Computed values

Formula & Space group & Case & Functional & Remark & Result \\
\hline
SrCuIrO5 & C2/c & - & DFT-r2SCAN & has imaginary modes; without LO-TO splitting & top optical phonon 759 cm-1 \\
TlRaIO6 & P312 & - & DFT-r2SCAN & - & highest phonon frequency 691 cm-1; highest longitudinal phonon frequency at gamma 691 cm-1; mean phonon frequency 327 cm-1; Debye temperature of the mean phonon frequency 627 K; widest phonon gap 66 cm-1; zero point energy 60.8 meV/atom \\
YScIrO6 & P-31c & at 600 kelvin & DFT-r2SCAN & - & cubic forces at classical thermal displacements percent of harmonic 22; four phonon percent of heat carrying phonons scattering 8; tunnelling percent of conductivity 12 \\
SnV4O12 & C2 & - & DFT-r2SCAN & signs depend on the cell's orientation & electrons' part of the Pockels coefficient (r22) 1.79 pm/V; electrons' part of the Pockels coefficient (r43) 0.71 pm/V; electrons' part of the Pockels coefficient (r32) 0.61 pm/V; electrons' part of the Pockels coefficient (r61) 0.76 pm/V; electrons' part of the Pockels coefficient (r63) -0.08 pm/V; electrons' part of the Pockels coefficient (r12) 0.79 pm/V \\